Calculated properties

Crystal, System, Method, Remark, "Ni 2p3/2 BE (vs. EF, one-point calibration to experiment) [eV]"
"clean (010)-oriented NiSi surface (Pnma convention, b shorter than a and c)", "surface Ni atom (bonded to 4 Si, and to S of the adsorbate; 0.2 Å above the adsorbate-free surface's top heavy atom) beside reacted SF4 (split into F2S (on Ni) and 2 × F (on Si)), coverage 0.89 per nm²", r2SCAN ΔSCF on r2SCAN+rVV10 geometries, "its lab check passed, but had no case like this; the thin slab distorts; the surface is metastable, as it has a lower form; its calibration, in a metal, may not carry over; other products may be lower", 853.55